DFT results

LDA predicts that CoPbH3 (Cmcm) (remark: doubtful) has a magnetization M of 0.00 μB/atom.
PBEsol predicts that Cl2 Sr1 (Pnnm, orthorhombic) (remark: doubtful: the cell may not be fully relaxed) has a direction-averaged optical dielectric constant of 2.652. When Cl2 Sr1 (fluorite, Fm-3m) is measured, the electronic permittivity is 2.72.
PET-OMat-S (machine-learned potential) predicts that Ag1 Mo1 (Cmmm, orthorhombic) has a Voigt–Reuss–Hill shear modulus of 45.39 GPa, an E_VRH of 124.6 GPa, a νH of 0.372, a polycrystalline longitudinal elastic wave velocity vl of 4.643 km/s, a transverse elastic wave velocity in the polycrystal of 2.095 km/s and a Debye temperature ΘD from the average sound velocity of 277.0 K.
LDA predicts that O6 Sn1 Sr2 Zr1 (P4/mcc, tetragonal) has an electron effective mass of 0.42 m0.
revPBE predicts that Ru2NiAl (Fm-3m) has a theoretical band gap of 0.00 eV.
PBE+D4 gives Ag1 Cd1 Mg2 (Fm-3m, cubic) (+2% uniaxial deformation along [111], cell otherwise fixed) a density of electronic states g(E) within roughly 0.2 eV on either side of the Fermi level of 0.279 states/eV per atom and a mean magnitude of the group velocity on the Fermi surface of 12.55 10⁵ m/s.
rev-vdW-DF2 predicts that Ge1 Pb1 S1 Se1 (Pm, monoclinic) ((001) biaxial strain, ε = +1.2%) has a longest Se bond length in the first coordination shell of 3.230 angstrom and a (001) out-of-plane strain of -0.577 %.
PBE predicts that B1 InN (fixed ZrN cell) has a Voigt–Reuss–Hill shear modulus of 118.5 GPa, an E_VRH of 301.7 GPa, a second-order elastic constant C11 of 364.0 GPa, a second-order elastic constant C12 of 150.5 GPa and a second-order elastic constant C44 of 127.0 GPa.